Calculated properties

Formula & Symmetry & Case & Functional & Remark & Result \\
\hline
Sc30C40O & Pm & no spin & r2SCAN & - & E$_{form}$ -0.60 eV atom⁻¹ \\
Sr2PtAgSn2 & Pmc21 & - & r2SCAN+rVV10 & - & mass per unit volume 7.84 g cm⁻³; energy relative to the most stable decomposition products 37 meV atom⁻¹; energy of cohesion 4.08 eV atom⁻¹; density of states at the Fermi energy 0.49 per eV per atom \\
zirconium iridium silicide ZrIrSi & Pnma, no. 62 & (101) slab & r2SCAN & - & r²SCAN adsorption energy of H -0.949 eV \\
zirconium carbide Zr$_{5}$C$_{4}$ & P-1, no. 2 & (011) slab & r2SCAN & - & surface energy per unit area 2.42 J/m2 \\
V-Mo compound VMo$_{5}$ & Cmmm, no. 65 & - & r2SCAN & - & mass per unit volume 9.65 g cm⁻³; energy relative to the most stable decomposition products -2 meV atom⁻¹; energy of cohesion 5.55 eV atom⁻¹; density of states at the Fermi energy 0.48 per eV per atom \\
La-Pd-Pt compound LaPd$_{3}$Pt$_{2}$ & Cmmm, no. 65 & (131) slab & LDA & - & vacuum work function 4.80 eV \\
Y$_{15}$VO$_{32}$ & Cm, no. 8 & - & r2SCAN & the magnetic order is undecided & maximum local magnetic moment 1.58 μB; μ$_{0M}$ 0.04 T; lowest energy among non-FM spin configurations, referenced to FM 0.0 meV per magnetic atom \\
MnBe7Sn8Sb16 & I-4 & - & r2SCAN & - & cell volume per atom 28.8 A^3/atom \\
ruthenium molybdenum selenide RuMo$_{2}$Se$_{4}$ & P-1, no. 2 & - & r2SCAN+rVV10 & - & magnetization M 0.00 μB per atom \\
nickel chromium sulfide Ni$_{2}$CrS$_{4}$ & Imma, no. 74 & - & r2SCAN & - & maximum local magnetic moment 2.56 μB; μ$_{0M}$ 0.22 T; magnitude of the spin polarisation P at the Fermi energy 71 % \\
lithium zirconium germanide LiZrGe & P4/nmm, no. 129 & (110) slab & r2SCAN & - & surface energy per unit area 1.14 J/m2 \\
ordered Ga$_{0.5}$Al$_{0.5}$Bi(110) slab & I-42d, no. 122 & - & r2SCAN+rVV10 & - & ionisation energy 4.33 eV \\
thallium bismuth oxide TlBiO$_{3}$ & Pnma, no. 62 & - & G0W0 with spin-orbit coupling & - & calculated energy gap 1.75 eV \\
nickel palladium silicide Ni$_{7}$PdSi$_{8}$ & P-1, no. 2 & (20-1) slab, nonmagnetic calculation & PBEsol & - & surface energy per unit area 1.93 J/m2 \\
Sc-Rh-In compound Sc$_{4}$RhIn$_{3}$ & Im-3m, no. 229 & - & r2SCAN & - & calculated energy gap 0.00 eV \\
InSiS3 & P-31m & - & HSE06 with spin-orbit coupling where it matters, averaged at 300 K, over all directions & - & direction-averaged hole mass from HSE06 1.22 m0 \\
Rh-Cu-Al compound RhCuAl$_{2}$ & Fm-3m, no. 225 & - & r2SCAN & - & calculated energy gap 0.00 eV \\
Ni5B2 & C2/c & - & r2SCAN & - & surface energy of the most stable facet and termination in the B-rich limit 2.44 J/m2; work function of the most stable termination of the lowest-energy surface in the B-rich limit 4.85 eV \\
KCdCl3 & Pnma & (101) surface & HSE06, as a correction to r2SCAN & - & electron affinity χ calculated with HSE06 3.10 eV; HSE06 E$_{vac}$ − E$_{VBM}$ at the most stable surface 8.15 eV \\
Zr$_{7}$O$_{8}$N$_{4}$ & P1, no. 1 & Zn$_{\mathrm{i}}$ defect & r2SCAN & - & interstitial zinc binding energy -4.34 eV; voltage for inserting one zinc atom -2.17 V; relaxation volume of one Zn interstitial 11.6 Å^3; net spin moment change of the simulation cell after inserting one zinc atom 0.00 μB \\
chalcopyrite CuBS$_{2}$ & - & neutral Vac$_{\mathrm{Cu}}$ defect, in the copper-rich limit & PBEsol & - & formation energy E$_{f}$ 0.41 eV \\
Dy$_{5}$Si$_{2}$B$_{8}$ & P4/mbm, no. 127 & - & r2SCAN & 4f levels left out & calculated energy gap 0.00 eV \\
Ba24Bi15TaO64 & R3m & - & HSE06 & - & calculated energy gap 3.02 eV \\
ZnCu$_{2}$GeSeS$_{3}$ & Cm, no. 8 & - & r2SCAN & - & calculated energy gap 0.57 eV \\
ZrGe$_{2}$O$_{6}$ & P-31m, no. 162 & - & r2SCAN+rVV10 & - & mass per unit volume 5.91 g cm⁻³; energy relative to the most stable decomposition products 40 meV atom⁻¹; energy of cohesion 5.98 eV atom⁻¹ \\
Co-Sn compound Co$_{8}$Sn & I4/mmm, no. 139 & - & r2SCAN & - & shear modulus μ 84 GPa; Young's modulus E 219 GPa \\
TlY3O6 & Ia-3 & - & HSE06 & - & calculated energy gap 2.81 eV \\
lithium cadmium indium telluride LiCd$_{2}$InTe$_{4}$ & I-42m, no. 121 & - & HSE06 & - & calculated energy gap 1.97 eV \\
BaZnP2O7 & P-1 & - & HSE06 with spin-orbit coupling & - & difference between the direct and fundamental band gaps (HSE06+SOC) 0.00 eV; E$_{g}$(HSE06) − E$_{g}$(HSE06+SOC) 0.00 eV \\
strontium platinum oxide Sr$_{4}$PtO$_{6}$ & R-3c, no. 167 & - & HSE06 & - & calculated direct band gap 3.97 eV \\
Hf-Re compound Hf$_{3}$Re & Immm, no. 71 & (013) slab & r2SCAN & - & surface energy per unit area 2.16 J/m2 \\
K2CuP & Cmcm & - & r2SCAN+rVV10 & - & magnetization M 0.00 μB per atom \\